## tetragonal ordered In0.5Al0.5P (P-4m2, No. 115), Ru_Al
r²SCAN with HSE06 band edges results
ZPL energy for electron capture by the +1 charge state: 1.38 eV
relaxation energy for electron capture in charge state +1: 0.23 eV
mean energy of the phonons coupled to electron capture by a center of charge +1: 31 meV
lower bound on the Huang–Rhys factor S for electron capture in charge state +1: 7.5
classical electron capture barrier ΔEb (initial charge +1): 1.40 eV
spectral width of the emission at T = 300 K (e⁻ capture, initial q = +1): 0.27 eV